Computed values

crystal, space group, system, functional, remark, result
VCu, P4/mmm, -, MS2, doubtful: it relaxed to a cell whose proportions differ from the given one's by over 8%, E_form 0.09 eV/atom
tetragonal V2YLaO8, I-4m2, -, HSE, -, VRH shear modulus G 44.07 GPa; polycrystalline Young's modulus (Hill) 118.1 GPa; maximum zone-centre phonon frequency ω_max of the modelled cell 931.1 cm⁻¹; energy relative to the composition-weighted average of LaVO4 and YVO4 in their I41/amd forms 17.54 meV per atom; νH 0.340; polycrystalline longitudinal sound velocity 6.378 km/s
BaAg2Ge3, P6/mmm, -, GGA-PBEsol, doubtful, electronic DOS in a window of about ±0.2 eV centered on the Fermi energy 0.436 states/eV per atom
tetragonal InZnTiHf, P4mm, +1.2% biaxial strain parallel to (001), PET-OMAD-S (machine-learned potential), -, volume 18.0 Å³ per atom
B2 cobalt monoaluminide, Pm-3m, +2% biaxial strain parallel to (111), MACE-MPA-0 (machine-learned potential), without LO-TO splitting, ω_max(Γ) 293 cm⁻¹
orthorhombic Al3P2As, Pmn21, -, HSE, -, theoretical smallest valence-to-conduction band gap at the same k-point 2.001 eV
tetragonal Sn2Mn2Ba, I4/mmm, sheared by +0.75% between the [100] and [001] axes, optB86b-vdW, -, net spin moment 0.00 μB/atom
hexagonal NiScSi, P-62m, -, HSE, -, electronic DOS in a window of about ±0.2 eV centered on the Fermi energy 0.259 states/eV per atom
CaSnSb2O8, Cmmm, -, HSE, -, volume 12.4 Å³ per atom
tetragonal PbMgSi2Sb4, I-4, using the MgCdSi2Sb4 cell parameters, HSE, -, electronic DOS in a window of about ±0.2 eV centered on the Fermi energy 0.232 states/eV per atom
monoclinic GaBiO3, Cm, -, r²SCAN, -, effective mass of electrons 0.38 mₑ
Au2PSe4, I-42m, -, r²SCAN, -, electronic DOS in a window of about ±0.2 eV centered on the Fermi energy 0.708 states/eV per atom
inverse perovskite SnSr3O, -, +1.6% strain applied along the [001] axis, AM05, -, min. optical phonon freq. at Γ (imag. as negative) 80.55 cm⁻¹
Ni3Mg2Si Laves phase, -, -, revTPSS, -, electronic DOS in a window of about ±0.2 eV centered on the Fermi energy 0.381 states/eV per atom
orthorhombic Ta2Zr2SiGe, Imma, -, PET-OMat-S (machine-learned potential), -, volume 18.6 Å³ per atom
rhombohedral Al2AgNi, R3m, -, r²SCAN, -, volume 14.6 Å³ per atom